1. Sc-Pt-In compound Sc₂Pt₅In₄ [P-3m1, No. 164]: DFT (r2SCAN) ρ 12.28 g cm⁻³, decomposition energy ΔEd (compound minus competing phases) 52 meV atom⁻¹, cohesion energy 5.04 eV/atom, DOS at the Fermi level 0.39 per eV per atom
2. europium gallium germanide (EuGaGe) [P6₃/mmc, No. 194]: DFT (r2SCAN) elastic shear modulus 43 GPa, Young modulus 103 GPa